an isolated pair of neutral Li and Cs atoms, lowest electronic state found, head-on collision, by centre-of-mass energy | scalar-relativistic Hartree-Fock (remark: not checked against measurements) | minimum interatomic separation R_min in a collision at 1000 eV 0.3454 Å | minimum interatomic separation R_min in a collision at 3000 eV 0.2097 Å
isolated neutral Rb–Hg atom pair, energies in the center-of-mass system, collision at zero impact parameter, lowest state found | scalar-relativistic CCSD(T) (remark: not checked against measurements) | minimum interatomic separation R_min in a collision at 1 eV 2.696 Å | minimum interatomic separation R_min in a collision at 3 eV 2.321 Å | minimum interatomic separation R_min in a collision at 10 eV 1.897 Å | minimum interatomic separation R_min in a collision at 30 eV 1.552 Å | minimum interatomic separation R_min in a collision at 100 eV 1.227 Å | minimum interatomic separation R_min in a collision at 300 eV 0.970 Å